Computed values

| Crystal | System | Functional | Ground-state QTAIM charge of Cu [e] | Bader atomic charge q(Cu) in the core-hole final state, hole charge counted [e] |
|---|---|---|---|---|
| bare Cu(111) slab | surface Cu atom (bonded to 9 Cu, and to Al of the adsorbate; level with the adsorbate-free surface's top heavy atom; one of 2 alike) beside intact adsorbed AlMe2F, adsorbed at an areal density of 1.14/nm² | r2SCAN on r2SCAN+rVV10 geometries | -0.14 | 0.36 |